Computed values

added hydrogen atom in amorphous Cu60Zr40, ensemble mean over cells, highest-energy saddle on the easiest percolating route | r²SCAN (remark: a learned potential made the glass) | closest host-atom distance from H 1.66 Å | H coordination number 3.7